Computed values

Compound & Space group & System & Method & Remark & Result \\
\hline
the third transition state in the aqueous cleavage of the Si-O bond of Si(CF3)(OH)2-OSiH3 (a cluster model of a low-k film or a silane's monolayer) by HF with H3O⁺ & - & 3 further explicit waters, etchant at 1 mol/L, its parts already together, associative path; at this point: Si-O breaks & B3LYP-D4/C-PCM & - & Si–O_LG distance (LG: leaving group) 2.288 Å; modulus of the imaginary frequency ωi 129 cm⁻¹ \\
rhombohedral GeTe & - & interstitial aluminum atom (Alᵢ), chemical potentials referenced to the elemental phases & rev-vdW-DF2 with HSE06 band edges & a lower state may be missing; the guest may have taken a host atom's site; not checked against measurements & midgap formation energy 1.24 eV; defect charge state q (EF at midgap) -1 e \\
diamond (Fd-3m) with Sb on 1.56% of the C sites (2.8×10²¹ cm⁻³) & - & periodic array of neutral dopants, at the undoped r2SCAN lattice, no spin-orbit coupling & r²SCAN & the same calculation in HSE06 missed its lab check & rigid-band conductivity effective mass of the pure host at the same free-electron density 0.431 m_e; unscreened ħω_p (undoped host, rigid bands, same electron concentration) 2.98 eV \\
the reaction AlI3* + CuI* → AlI4* + Cu* on Al/Cu-terminated θ-CuAl2(101) & - & - & RPBE//rev-vdW-DF2 & further bonds break past the saddle; the top lies below the separated reactants or products & activation barrier from reactants adsorbed at infinite separation 0.67 eV \\
beta-Ga2O3 & C2/m & C on O's site next to a vacancy of O, on the O site with 3 Ga neighbours at a mean 1.91 Å and the O site with 4 Ga neighbours at a mean 2.01 Å, net spin 0 μB at charge +2 and 1 μB at charge +1, in a metastable form at charge +2 & r²SCAN & one charge is never the lowest (negative U) & ΔQ (+2/+1) 1.74 amu^½ Å; maximum ionic displacement between the +2 and +1 charge states 0.12 Å \\
bare WC(0001), ending in W & - & ordered monolayer of the phosphonic acid C18H39O3P (R-PO(OH)2 → RPO3H* + ½ H2, R = octadecyl) & BEEF-vdW on rev-vdW-DF2 geometries & this kind of calculation missed its lab check & packing density with the lowest energy per molecule among 3.42, 3.9 and 4.55 4.55 molecules/nm² \\
GaN(0001) with 75% of the surface Ga atoms terminated by NH₂ and 25% by NH₃, after adsorption of 1.0 HCl/nm² & - & periodic surface cell, 1.05 nm² in area & r²SCAN+rVV10 & a rebuilt layer, which a real surface needn't reach; the polar slab has an unscreened field & vacuum potential energy step change from the unmodified surface, relative to the deep-slab potential 0.67 eV \\
Cu diffusion along the Σ3(112)[11̄0] symmetric tilt GB in fcc Ir & - & - & RPBE & the same calculation in r2SCAN missed its lab check & migration energy of the Cu–vacancy pair on Ir sites along [11̄0] 1.47 eV; migration energy of the Cu–vacancy pair on Ir sites along [111̄] 1.52 eV; Cu interstitial(cy) migration barrier along [11̄0] 1.12 eV \\